We ran MACE-MPA-0 (machine-learned potential) on sulfur-site tellurium (TeS) (site 3 of 3) in orthorhombic Cu2HgSiS4 [Pmn2_1, no. 31] (1 in 16) and found that its ΔE_sub is 0.90 eV.
When cubic Sr6N2BiSb [Fm-3m, no. 225] is calculated with PBE0@PBE, the computed energy gap is 1.77 eV.
When a (100)-oriented tetragonal CaPt2AlSi surface [P4/nmm, no. 129] (4.1 Å film) is calculated with r2SCAN (remark: doubtful), the DOS near E_F (about ±0.2 eV) is 0.355 states/eV per atom.
When triclinic Ag3BiS2Se2 [P1, no. 1] is calculated with PBEsol, the mean atomic volume is 25.6 A^3/atom.
When S substituting for Se in CdInAlSe4 [I-4] (1 in 20) is calculated with r2SCAN, the ΔE_sub is -0.22 eV.
When orthorhombic Cu2GeTeSe2 [Cmc2_1, no. 36] is calculated with PBEsol, the alloy formation enthalpy from the Cmc21 parent compounds Cu2GeSe3 and Cu2GeTe3 is 2.161 meV atom⁻¹.
We ran PBEsol on calcium-site vanadium in monoclinic CaAl2O4 (calcium monoaluminate) [P2_1/m, no. 11] (1 in 4) (remark: doubtful) and found that its computed largest spacing between adjacent energy levels near the Fermi level is 2.747 eV.
When Pb substituting for Bi in Mg4Ag5Bi [P4/mmm] (1 in 4) is calculated with HSE06 (remark: doubtful), the DOS near E_F (about ±0.4 eV) is 0.232 states/eV per atom.